We ran r2SCAN on intermetallic Ca2AgAu [Amm2] and found that its orbital-resolved DOS at EF for Ca 3d (eV⁻¹ per Ca atom) is 0.57, its orbital-resolved DOS at EF for Ag 4d (eV⁻¹ per Ag atom) is 0.031 and its orbital-resolved DOS at EF for Au 5d (eV⁻¹ per Au atom) is 0.044.

When TiBiAsO5 [P-1] is calculated with r2SCAN+rVV10 shifted to the HSE06 gap, the static index of refraction (electronic only) is 2.22, the clamped-ion dielectric permittivity ε(∞) is 4.93, the real refractive index (589 nm) is 2.30, the Δn (long-wavelength limit) is 0.150, the birefringence value (Δn) at λ = 589 nm is 0.166 and the Abbe number is 20.

When the yttrium magnesium platinum phosphide YMgPt2P2 [P63/mmc] is calculated with r2SCAN, the interband contribution to ε2 at 0.5 eV is 43, the interband contribution to ε2 at 0.75 eV is 37, the interband contribution to ε2 at 1 eV is 28, the interband contribution to ε2 at 1.25 eV is 24, the interband contribution to ε2 at 1.5 eV is 16 and the interband contribution to ε2 at 2 eV is 9.0.

We ran r2SCAN on intermetallic Ca2Y3Sn4 [P21/c] and found that its average Bader volume of Ca is 16.4 Å³, its average Bader volume of Y is 18.4 Å³ and its average Bader volume of Sn is 44.3 Å³.

When intermetallic ZrTiPdCu [P4mm] is calculated with r2SCAN, the interband contribution to ε2 at 0.5 eV is 15, the interband contribution to ε2 at 0.75 eV is 37, the interband contribution to ε2 at 1 eV is 49, the interband contribution to ε2 at 1.25 eV is 43, the interband contribution to ε2 at 1.5 eV is 29 and the interband contribution to ε2 at 2 eV is 27.

When CsTeF5 [Pnma] is calculated with r2SCAN, the me* (DOS) is 1.0 m_e, the effective density of states at the conduction band edge at 300 K is 2.7e+19 cm^-3, the energy offset of the second conduction band from the first is 0.54 eV, the effective mass of holes is 16 m_e, the density of states effective mass of holes is 12 m_e and the effective valence band density of states (300 K) is 1e+21 cm^-3.

When FeClF [P42/mmc] is calculated with r2SCAN+U, the mean atomic spin moment of iron including its induced spin density is 4 μB.

We ran r2SCAN on the thallium osmium fluoride Tl6OsF12 [P-1] and found that its mean Bader effective charge QB of Tl is 1.03 e, its mean Bader effective charge QB of Os is 2.38 e and its mean Bader effective charge QB of F is -0.71 e.

We ran r2SCAN+U shifted to the HSE06 gap on the lithium chromium vanadium oxide LiCrV2O7 [C2] and found that its lowest photon energy with direct absorption coefficient α_dir ≥ 1 μm⁻¹ is 3.40 eV, its theoretical absorption threshold measured from the band-gap energy is 0.23 eV, its lowest photon energy with direct absorption coefficient α_dir ≥ 10 μm⁻¹ is 3.82 eV, its α_direct at λ = 589 nm is 0.00 per μm and its ideal PCE at 0.5 μm absorber thickness (direct transitions only) is 1.8 %.

When Ca2SnO4 [Imma] is calculated with r2SCAN, the hole effective mass along [010] is 1.1 m_e, the hole effective mass along c is 2.0 m_e and the mh* along a is 3.3 m_e.

We ran r2SCAN+U on the gallium titanium fluoride GaTiF6 [P-1] and found that its B/G ratio is 0.88, its vl is 4.38 km/s, its transverse sound velocity is 2.95 km/s, its Debye sound velocity vD is 3.22 km/s, its Debye temperature (ΘD) is 412 K and its κph,min is 1.1 W m-1 K-1.

When intermetallic Sc5CuIn3 [P63/mcm] is calculated with r2SCAN, the average Bader volume of Sc is 13.1 Å³, the average Bader volume of Cu is 23.4 Å³ and the average Bader volume of In is 36.6 Å³.

When AuTeO4 [P21/c] is calculated with r2SCAN, the O 2p orbital occupancy per atom is 4.9 and the occupied O 2p band center relative to the Fermi level is -4.40 eV.

When SrBiCuSe3 [P21/m] is calculated with r2SCAN+rVV10, the electron band mass is 0.34 m_e.

We ran r2SCAN+rVV10 on the rubidium potassium cadmium chloride RbKCdCl4 [I4mm] and found that its abs(CQ) for K is 1.03 MHz, its highest NQR transition frequency for K is 0.517 MHz, its electric field gradient Vzz at Cd is -3.57 ×10²¹ V/m² and its quadrupole asymmetry parameter for cadmium is 0.00.

When intermetallic Ti6VGa [Amm2] is calculated with r2SCAN, the abs(CQ) for Ga is 4.25 MHz and the highest NQR transition frequency for Ga is 2.30 MHz.

When MnZnSeS [R3m] is calculated with r2SCAN, the theoretical bandgap energy is 2.30 eV.

We ran r2SCAN on GaSc4C2Sb [P-6m2] and found that its electric field gradient Vzz at Sb is -36.4 ×10²¹ V/m², its quadrupole asymmetry parameter for antimony is 0.00, its abs(CQ) for Sb is 477 MHz and its highest NQR transition frequency for Sb is 143 MHz.

When YbZn2 [Imma] is calculated with r2SCAN, the small-sphere absorption in water over the 400–700 nm range is 22 μm²/μm³ and the small-sphere absorption in water over the 700–1350 nm range is 4.1 μm²/μm³.

When the manganese titanium telluride MnTi4Te8 [C2/m] is calculated with r2SCAN+rVV10, the DOS at EF with SOC is 0.48 per eV per atom.

We ran r2SCAN on Ba2AuIn7 [P4mm] and found that its bare Drude plasma energy is 4.42 eV, its minimum unscreened plasma energy over polarizations is 3.11 eV, its lowest plasmon energy is 10.46 eV, its Q_LSP (−ε′/ε″) at 633 nm is 0.18, its total solar absorptance of an opaque surface is 38 % and its T_lum (film thickness 10 nm) is 21 %.

When the titanium tungsten molybdenum boride Ti3W2MoB4 [Amm2] is calculated with r2SCAN, the nearest-neighbour B–B distance is 1.84 Å, the W–B nearest-neighbor distance is 2.35 Å, the Ti–B nearest-neighbor distance is 2.36 Å and the Mo–B nearest-neighbor distance is 2.38 Å.

We ran r2SCAN on Sc3As2Te [I4/mmm] and found that its bandgap calculated with spin–orbit coupling (SOC) is 0.00 eV.

We ran r2SCAN on intermetallic ScCo3Ga2 [P6/mmm] and found that its net magnetization is 0.00 Bohr magnetons per atom.

We ran r2SCAN on intermetallic Mg6Zn5In [P2/m] and found that its orbital-resolved DOS at EF for Zn 3d (eV⁻¹ per Zn atom) is 0.005, its orbital-resolved DOS at EF for In 5s (eV⁻¹ per In atom) is 0.078 and its orbital-resolved DOS at EF for In 5p (eV⁻¹ per In atom) is 0.45.

When intermetallic Ti2MoPt [P4/mmm] is calculated with r2SCAN, the N(EF) is 0.52 per eV per atom.

When Ni2RuPdAl4 [R-3m] is calculated with r2SCAN, the color coordinate L* is 76, the CIELAB a* is 5, the yellowness (b*) is 14 and the chroma C* is 14.

When SnAuSbTe3 [P21/m] is calculated with r2SCAN+rVV10, the volume per atom is 29.8 Å^3/atom.

When C6H5Cl3KNO5Ru [P-1] is calculated with r2SCAN+rVV10, the effective valence band density of states (300 K) is 9.3e+20 cm^-3 and the energy spacing of the two uppermost valence bands is 0.00 eV.

When intermetallic TmNiAl2 [Cmcm] is calculated with r2SCAN, the bare Drude plasma energy is 4.06 eV, the minimum unscreened plasma energy over polarizations is 3.22 eV, the lowest plasmon energy is 15.39 eV, the Q_LSP (−ε′/ε″) at 633 nm is 0.11, the total solar absorptance of an opaque surface is 43 % and the T_lum (film thickness 10 nm) is 24 %.

We ran r2SCAN+rVV10 on AlSbO3 [P212121] and found that its electron effective mass me* along the a direction is 1.3 m_e, its electron mass parallel to the c-axis is 1.5 m_e and its me*[010] is 2.9 m_e.

When the cerium beryllium plutonium nitride CeBePuN3 [P21/m] is calculated with r2SCAN, the electric field gradient Vzz at Be is -0.39 ×10²¹ V/m², the quadrupole asymmetry parameter for beryllium is 0.10, the abs(CQ) for Be is 0.496 MHz and the highest NQR transition frequency for Be is 0.248 MHz.